Calculated properties

* single interstitial Na atom in a-WN, largest-void insertion with ionic relaxation, mean of the per-site values: r²SCAN (remark: not checked against measurements; a learned potential made the glass) solution energy referenced to bulk Na -0.34 eV
* added Mg atom in a-Si:H (H content 10 at.%), +2 charge state, Fermi level at the middle of the gap, averaged over supercells using the most stable site in each: PBEsol on r²SCAN geometries (remark: not checked against measurements; a learned potential made the glass; the glass settled further in some cells) solution energy referenced to bulk Mg 0.30 eV, solution energy referenced to the isolated Mg atom -1.42 eV
* TiN [Fm-3m], Cl trapped at a vacancy of Ti, Cl neighboring 6 N and 4 Ti, vacancy creation included, reference states: Cl2(g) for added Cl, elemental titanium for removed Ti: r²SCAN (remark: not checked against measurements) energy of solution ΔE_sol (ZPE not included) 8.84 eV, ZPE-corrected solution energy 8.89 eV
* vitreous SiO2, one CO2 molecule, energetically preferred site in one glass model, centered 2.8 Å from the nearest atom of the unperturbed network, closest approach C–O at 2.84 Å: PBE0-D3(BJ) on r²SCAN+rVV10 geometries (remark: not checked against measurements; a learned potential made the glass) solution energy E_sol (gas-phase reference, negative = bound) -0.39 eV